| formula | space group | theory | formation energy [eV/atom] |
|---|---|---|---|
| ordered Sc$_{0.5}$In$_{0.25}$Al$_{0.25}$N | Cm | AM05 | -1.33 |